Relaxed structures from a DFT study of a neutral Ga atom on In's site in clean InP(110)

They can include metastable forms and reference structures, such as a clean host or a free molecule. Learned potentials proposed many of the starting structures, and made any amorphous part.

A slab (GaH12In53P54), relaxed in r2SCAN+rVV10 with the first 24 atoms held:
120
Lattice="12.4857 0 0 0 11.7716 0 0 0 30" pbc="T T F"
H 0 1.01 6
H 4.162 1.01 6
H 8.324 1.01 6
H 0 6.896 6
H 4.162 6.896 6
H 8.324 6.896 6
H 2.081 3.589 6.261
H 6.243 3.589 6.261
H 10.405 3.589 6.261
H 2.081 9.475 6.261
H 6.243 9.475 6.261
H 10.405 9.475 6.261
In 0 0 7.429
In 4.162 0 7.429
In 8.324 0 7.429
P 2.081 4.414 7.429
P 6.243 4.414 7.429
P 10.405 4.414 7.429
In 0 5.886 7.429
In 4.162 5.886 7.429
In 8.324 5.886 7.429
P 2.081 10.3 7.429
P 6.243 10.3 7.429
P 10.405 10.3 7.429
P 0 1.382 9.542
P 4.162 1.382 9.541
P 8.324 1.381 9.542
In 2.081 2.854 9.464
In 6.243 2.854 9.464
In 10.404 2.853 9.465
P 0 7.268 9.541
P 4.162 7.268 9.542
P 8.324 7.268 9.541
In 2.081 8.74 9.465
In 6.243 8.74 9.465
In 10.404 8.741 9.465
P 2.081 4.318 11.561
P 6.243 4.318 11.561
P 10.405 4.316 11.564
In -0.001 5.788 11.604
In 4.162 5.788 11.607
In 8.325 5.788 11.605
P 2.081 10.202 11.565
P 6.243 10.202 11.565
P 10.405 10.203 11.564
In 0.001 11.673 11.606
In 4.162 11.673 11.605
In 8.324 11.674 11.607
P 0.001 1.38 13.676
P 4.162 1.381 13.672
P 8.323 1.38 13.676
In 10.405 2.85 13.656
In 2.081 2.852 13.651
In 6.243 2.852 13.652
P 4.162 7.266 13.677
P 8.325 7.265 13.673
P 12.484 7.265 13.673
In 2.08 8.735 13.656
In 6.243 8.736 13.656
In 10.405 8.737 13.655
P 2.081 4.32 15.74
P 6.244 4.32 15.74
P 10.405 4.313 15.749
In 8.327 5.79 15.746
In 12.483 5.79 15.746
P 2.081 10.201 15.746
P 6.243 10.201 15.747
P 10.405 10.204 15.744
In 0 11.674 15.749
In 4.161 11.673 15.741
In 8.323 11.674 15.748
In 4.162 5.792 15.753
P 0.003 1.379 17.822
P 4.162 1.38 17.812
P 8.321 1.379 17.822
In 10.405 2.849 17.845
In 2.082 2.854 17.829
In 6.242 2.854 17.828
P 4.162 7.273 17.827
P 8.328 7.275 17.813
P 12.482 7.275 17.813
In 2.079 8.744 17.845
In 6.245 8.743 17.845
In 10.405 8.755 17.848
P 2.079 4.306 19.918
P 6.245 4.306 19.918
P 10.405 4.305 19.937
In -0.001 5.791 19.871
In 4.162 5.783 19.885
In 8.325 5.79 19.87
P 10.405 10.213 19.944
In 0.013 11.685 19.898
In 4.162 11.665 19.87
In 8.311 11.685 19.897
P 2.086 10.179 19.952
P 6.239 10.179 19.952
P 0.015 1.415 21.99
P 4.162 1.374 21.96
P 8.308 1.414 21.989
P 4.162 7.212 22.023
P 8.329 7.284 21.957
P 12.479 7.284 21.957
In 2.112 2.881 22.067
In 6.211 2.881 22.066
In 10.404 2.872 22.085
In 2.091 8.723 22.094
In 6.232 8.724 22.094
In 10.404 8.761 22.077
Ga 4.163 5.412 23.508
In 0.038 5.396 23.625
In 8.287 5.396 23.625
In 0.007 11.274 23.634
In 4.162 11.263 23.634
In 8.317 11.274 23.634
P 2.241 4.285 24.209
P 6.084 4.285 24.208
P 10.405 4.18 24.293
P 2.082 10.031 24.302
P 6.243 10.031 24.302
P 10.405 10.047 24.295

A slab (GaH12In53P54), relaxed in r2SCAN+rVV10 with the first 24 atoms held:
120
Lattice="12.4857 0 0 0 11.7716 0 0 0 30" pbc="T T F"
H 0 1.01 6
H 4.162 1.01 6
H 8.324 1.01 6
H 0 6.896 6
H 4.162 6.896 6
H 8.324 6.896 6
H 2.081 3.589 6.261
H 6.243 3.589 6.261
H 10.405 3.589 6.261
H 2.081 9.475 6.261
H 6.243 9.475 6.261
H 10.405 9.475 6.261
In 0 0 7.429
In 4.162 0 7.429
In 8.324 0 7.429
P 2.081 4.414 7.429
P 6.243 4.414 7.429
P 10.405 4.414 7.429
In 0 5.886 7.429
In 4.162 5.886 7.429
In 8.324 5.886 7.429
P 2.081 10.3 7.429
P 6.243 10.3 7.429
P 10.405 10.3 7.429
P 0 1.384 9.54
P 4.162 1.384 9.54
P 8.324 1.382 9.541
In 2.081 2.856 9.467
In 6.243 2.855 9.465
In 10.404 2.854 9.464
P 0 7.268 9.542
P 4.162 7.267 9.542
P 8.324 7.269 9.541
In 2.081 8.74 9.465
In 6.242 8.74 9.465
In 10.405 8.741 9.465
P 2.08 4.317 11.568
P 6.244 4.318 11.563
P 10.404 4.318 11.563
In -0.001 5.788 11.606
In 4.162 5.787 11.606
In 8.324 5.79 11.607
P 2.082 10.204 11.563
P 6.242 10.204 11.564
P 10.406 10.204 11.564
In 0.001 11.675 11.603
In 4.163 11.676 11.603
In 8.324 11.674 11.605
P -0.001 1.383 13.671
P 4.163 1.384 13.671
P 8.324 1.378 13.675
In 2.081 2.853 13.663
In 6.246 2.853 13.655
In 10.403 2.853 13.654
P 0 7.266 13.675
P 4.161 7.267 13.675
P 8.324 7.27 13.674
In 2.08 8.737 13.653
In 6.242 8.738 13.656
In 10.406 8.738 13.656
P 6.246 4.325 15.741
P 10.402 4.324 15.741
In 0.001 5.791 15.749
In 4.162 5.792 15.747
P 2.081 10.203 15.743
P 6.239 10.199 15.749
P 10.408 10.199 15.749
In 0 11.675 15.739
In 4.162 11.675 15.739
In 8.324 11.669 15.746
P 2.081 4.319 15.757
In 8.325 5.801 15.751
P 4.164 1.39 17.802
P 8.324 1.387 17.809
P 12.484 1.39 17.802
In 6.245 2.863 17.833
In 10.402 2.862 17.834
P 0.009 7.259 17.829
P 4.153 7.258 17.829
P 8.324 7.288 17.821
In 2.082 8.743 17.838
In 2.082 2.858 17.854
In 6.229 8.746 17.853
In 10.418 8.746 17.853
P 6.246 4.321 19.925
P 10.401 4.321 19.925
In 0.019 5.773 19.893
In 4.142 5.774 19.894
In 8.324 5.811 19.883
P 2.081 10.192 19.932
P 6.23 10.209 19.944
P 10.419 10.208 19.944
In 0.016 11.698 19.873
In 4.146 11.698 19.873
In 8.325 11.676 19.868
P 2.081 4.24 20.005
P 8.324 1.413 21.942
P 0.112 1.484 21.92
P 4.05 1.484 21.92
Ga 2.081 2.856 21.984
P 0.004 7.276 21.979
P 4.158 7.276 21.979
P 8.324 7.296 21.983
In 6.215 2.865 22.052
In 10.432 2.864 22.052
In 2.081 8.758 22.083
In 6.232 8.766 22.088
In 10.415 8.765 22.089
In 0.009 5.325 23.574
In 4.155 5.324 23.574
In 8.325 5.38 23.622
In 8.325 11.306 23.616
In 0.035 11.355 23.587
In 4.128 11.356 23.587
P 2.081 3.989 24.066
P 6.245 4.136 24.28
P 10.404 4.136 24.28
P 2.081 10.081 24.28
P 6.212 10.118 24.267
P 10.436 10.118 24.267

A slab (GaH12In53P54), relaxed in r2SCAN+rVV10 with the first 24 atoms held:
120
Lattice="12.4857 0 0 0 11.7716 0 0 0 30" pbc="T T F"
H 0 1.01 6
H 4.162 1.01 6
H 8.324 1.01 6
H 0 6.896 6
H 4.162 6.896 6
H 8.324 6.896 6
H 2.081 3.589 6.261
H 6.243 3.589 6.261
H 10.405 3.589 6.261
H 2.081 9.475 6.261
H 6.243 9.475 6.261
H 10.405 9.475 6.261
In 0 0 7.429
In 4.162 0 7.429
In 8.324 0 7.429
P 2.081 4.414 7.429
P 6.243 4.414 7.429
P 10.405 4.414 7.429
In 0 5.886 7.429
In 4.162 5.886 7.429
In 8.324 5.886 7.429
P 2.081 10.3 7.429
P 6.243 10.3 7.429
P 10.405 10.3 7.429
P 0.001 1.383 9.541
P 4.162 1.383 9.54
P 8.323 1.383 9.541
In 2.081 2.856 9.465
In 6.242 2.856 9.465
In 10.404 2.854 9.464
P -0.001 7.268 9.541
P 4.162 7.265 9.547
P 8.324 7.267 9.541
In 2.082 8.738 9.464
In 6.242 8.738 9.464
In 10.405 8.74 9.464
P 2.08 4.319 11.563
P 6.243 4.319 11.563
P 10.405 4.312 11.566
In 4.162 5.79 11.618
In 8.327 5.788 11.606
In 12.482 5.788 11.605
P 2.082 10.201 11.562
P 6.242 10.201 11.562
P 10.405 10.206 11.56
In 0.002 11.672 11.604
In 4.162 11.673 11.602
In 8.322 11.673 11.604
In 2.081 2.849 13.65
P 0.005 1.373 13.676
P 4.162 1.377 13.67
P 8.319 1.373 13.677
In 6.242 2.849 13.65
In 10.405 2.84 13.655
P 4.162 7.266 13.694
P 8.327 7.273 13.668
P 12.482 7.273 13.668
In 2.082 8.737 13.654
In 6.242 8.738 13.654
In 10.405 8.75 13.657
P 2.08 4.322 15.732
P 6.244 4.322 15.732
P 10.405 4.318 15.735
In 8.326 5.791 15.734
In 12.484 5.791 15.735
P 10.405 10.222 15.747
In 4.162 11.67 15.74
In 4.162 5.788 15.77
P 2.09 10.185 15.756
P 6.233 10.185 15.757
In 0.017 11.677 15.758
In 8.307 11.677 15.758
P 0.018 1.415 17.814
P 4.162 1.391 17.8
P 8.306 1.415 17.814
In 2.104 2.893 17.845
In 6.219 2.893 17.845
In 10.405 2.863 17.833
P 8.327 7.272 17.803
P 12.482 7.272 17.803
In 2.102 8.707 17.847
In 6.221 8.707 17.848
In 10.405 8.749 17.831
P 4.162 7.182 17.913
Ga 4.162 5.791 19.844
P 10.405 4.315 19.927
P 2.198 4.402 19.911
P 6.126 4.402 19.911
In 0.025 5.79 19.86
In 8.299 5.789 19.86
P 2.081 10.197 19.912
P 6.243 10.197 19.912
P 10.405 10.208 19.921
In 0.004 11.687 19.858
In 4.162 11.68 19.857
In 8.32 11.687 19.858
P 4.162 7.2 21.785
P 0.021 1.421 21.939
P 4.162 1.396 21.947
P 8.302 1.421 21.938
P 8.328 7.276 21.948
P 12.481 7.277 21.948
In 2.105 2.906 22.036
In 6.219 2.906 22.035
In 2.102 8.713 22.02
In 6.221 8.714 22.019
In 10.404 2.868 22.069
In 10.404 8.756 22.058
In -0.001 5.39 23.617
In 4.163 5.399 23.56
In 8.326 5.39 23.617
In 0.023 11.275 23.582
In 4.162 11.26 23.59
In 8.302 11.275 23.582
P 2.092 10.002 24.239
P 6.232 10.002 24.239
P 2.092 4.168 24.271
P 6.233 4.168 24.271
P 10.405 4.154 24.288
P 10.405 10.074 24.256

A slab (GaH12In53P54), relaxed in r2SCAN+rVV10 with the first 24 atoms held:
120
Lattice="12.4857 0 0 0 11.7716 0 0 0 30" pbc="T T F"
H 0 1.01 6
H 4.162 1.01 6
H 8.324 1.01 6
H 0 6.896 6
H 4.162 6.896 6
H 8.324 6.896 6
H 2.081 3.589 6.261
H 6.243 3.589 6.261
H 10.405 3.589 6.261
H 2.081 9.475 6.261
H 6.243 9.475 6.261
H 10.405 9.475 6.261
In 0 0 7.429
In 4.162 0 7.429
In 8.324 0 7.429
P 2.081 4.414 7.429
P 6.243 4.414 7.429
P 10.405 4.414 7.429
In 0 5.886 7.429
In 4.162 5.886 7.429
In 8.324 5.886 7.429
P 2.081 10.3 7.429
P 6.243 10.3 7.429
P 10.405 10.3 7.429
P 0 1.385 9.54
P 4.162 1.385 9.54
P 8.324 1.378 9.543
In 2.081 2.859 9.475
In 6.245 2.854 9.464
In 10.402 2.854 9.464
P 0.001 7.267 9.541
P 4.16 7.267 9.541
P 8.324 7.271 9.538
In 2.081 8.739 9.463
In 6.241 8.739 9.464
In 10.406 8.74 9.464
P 2.081 4.315 11.586
P 6.246 4.324 11.558
P 10.401 4.324 11.558
In 0.001 5.788 11.605
In 4.16 5.787 11.606
In 8.324 5.801 11.607
P 2.081 10.2 11.561
P 6.237 10.197 11.566
P 10.41 10.197 11.566
In 0.002 11.673 11.601
In 4.161 11.673 11.601
In 8.324 11.663 11.605
In 6.245 2.853 13.643
In 10.403 2.853 13.642
P -0.001 1.385 13.663
P 4.163 1.386 13.663
P 8.324 1.381 13.663
In 2.081 2.851 13.686
P 0.01 7.248 13.685
P 4.151 7.249 13.685
P 8.324 7.287 13.674
In 2.081 8.734 13.65
In 6.225 8.74 13.666
In 10.422 8.74 13.666
P 6.245 4.32 15.73
P 10.403 4.319 15.73
In 8.324 5.794 15.731
P 2.081 10.21 15.732
P 6.224 10.233 15.742
P 10.423 10.233 15.742
In 8.324 11.68 15.736
P 2.081 4.234 15.848
In 0.021 5.755 15.753
In 4.141 5.756 15.753
In 0.023 11.712 15.753
In 4.138 11.712 15.753
P 8.324 1.401 17.796
P 0.117 1.48 17.795
P 4.045 1.48 17.795
Ga 2.081 2.858 17.812
In 6.214 2.858 17.82
In 10.433 2.857 17.821
P 0 7.273 17.792
P 4.162 7.273 17.792
P 8.324 7.282 17.794
In 2.081 8.744 17.821
In 6.238 8.749 17.818
In 10.409 8.749 17.818
P 2.081 4.218 19.779
In 0.019 5.752 19.82
In 4.143 5.752 19.82
In 8.324 5.789 19.845
In 0.023 11.714 19.829
In 4.14 11.714 19.829
P 6.246 4.302 19.917
P 10.402 4.302 19.917
P 2.081 10.202 19.91
P 6.225 10.224 19.893
P 10.423 10.224 19.893
In 8.324 11.684 19.851
P 4.165 1.391 21.943
P 12.482 1.391 21.943
P 0.01 7.26 21.902
P 4.151 7.26 21.902
P 8.324 7.297 21.919
P 8.324 1.383 21.954
In 2.081 2.86 21.991
In 2.081 8.745 22.042
In 6.225 8.753 22.02
In 10.422 8.752 22.02
In 6.247 2.863 22.064
In 10.4 2.863 22.064
In 4.166 5.389 23.585
In 8.324 5.412 23.593
In 12.482 5.389 23.585
In 8.324 11.246 23.601
In 0.004 11.264 23.599
In 4.159 11.264 23.599
P 2.081 4.142 24.211
P 6.249 4.17 24.27
P 10.399 4.17 24.27
P 2.081 10.023 24.265
P 6.234 10.014 24.254
P 10.414 10.014 24.254

A slab (GaH12In53P54), relaxed in r2SCAN+rVV10 with the first 24 atoms held:
120
Lattice="12.4857 0 0 0 11.7716 0 0 0 30" pbc="T T F"
H 0 1.01 6
H 4.162 1.01 6
H 8.324 1.01 6
H 0 6.896 6
H 4.162 6.896 6
H 8.324 6.896 6
H 2.081 3.589 6.261
H 6.243 3.589 6.261
H 10.405 3.589 6.261
H 2.081 9.475 6.261
H 6.243 9.475 6.261
H 10.405 9.475 6.261
In 0 0 7.429
In 4.162 0 7.429
In 8.324 0 7.429
P 2.081 4.414 7.429
P 6.243 4.414 7.429
P 10.405 4.414 7.429
In 0 5.886 7.429
In 4.162 5.886 7.429
In 8.324 5.886 7.429
P 2.081 10.3 7.429
P 6.243 10.3 7.429
P 10.405 10.3 7.429
P 0.001 1.39 9.532
P 4.16 1.39 9.532
P 8.324 1.385 9.535
In 2.081 2.862 9.486
In 6.244 2.854 9.459
In 10.404 2.854 9.459
P 8.324 7.284 9.537
In 2.081 8.737 9.46
In 6.228 8.743 9.471
In 10.42 8.743 9.471
P 0.011 7.25 9.552
P 4.151 7.25 9.552
P 6.245 4.322 11.55
P 10.402 4.322 11.55
In 0.021 5.756 11.613
In 4.141 5.756 11.614
In 8.324 5.796 11.592
P 2.081 10.21 11.55
P 6.223 10.232 11.558
P 10.425 10.232 11.558
In 0.025 11.71 11.612
In 4.138 11.711 11.612
In 8.324 11.675 11.596
P 2.081 4.233 11.666
Ga 2.081 2.853 13.629
In 6.216 2.853 13.634
In 10.433 2.853 13.634
In 2.081 8.739 13.634
In 6.238 8.746 13.632
In 10.41 8.746 13.632
P 8.324 1.396 13.652
P 0.117 1.477 13.65
P 4.045 1.477 13.65
P 0.001 7.27 13.651
P 4.161 7.27 13.651
P 8.324 7.283 13.652
P 2.081 4.234 15.589
P 6.246 4.32 15.719
P 10.402 4.32 15.719
In 0.021 5.755 15.691
In 4.142 5.756 15.691
In 8.324 5.795 15.714
P 2.081 10.212 15.716
P 6.224 10.235 15.703
P 10.424 10.235 15.703
In 0.023 11.714 15.694
In 4.138 11.713 15.693
In 8.324 11.681 15.715
P -0.001 1.39 17.783
P 4.163 1.39 17.782
P 8.324 1.385 17.786
In 2.081 2.857 17.758
In 6.245 2.859 17.811
In 10.402 2.859 17.812
P 0.011 7.253 17.757
P 4.152 7.253 17.757
P 8.324 7.29 17.772
In 2.081 8.74 17.802
In 6.225 8.746 17.784
In 10.422 8.746 17.784
In 0.001 5.791 19.831
In 4.161 5.791 19.832
In 8.324 5.804 19.833
In 0.001 11.672 19.835
In 4.161 11.672 19.836
In 8.324 11.663 19.836
P 2.081 4.305 19.863
P 6.247 4.314 19.903
P 10.401 4.313 19.903
P 2.081 10.187 19.9
P 6.238 10.183 19.892
P 10.41 10.183 19.892
P 4.163 1.391 21.923
P 8.324 1.383 21.926
P 12.484 1.391 21.923
P 0.001 7.273 21.925
P 4.161 7.273 21.926
P 8.324 7.278 21.932
In 2.081 2.864 22.013
In 6.246 2.863 22.041
In 10.401 2.862 22.041
In 2.081 8.748 22.046
In 6.24 8.749 22.041
In 10.407 8.748 22.042
In -0.001 5.381 23.589
In 4.164 5.381 23.589
In 8.325 5.386 23.595
In 0.002 11.277 23.593
In 4.161 11.277 23.593
In 8.324 11.27 23.597
P 2.081 4.14 24.237
P 6.244 4.147 24.261
P 10.405 4.147 24.261
P 2.081 10.039 24.261
P 6.24 10.037 24.259
P 10.408 10.037 24.259
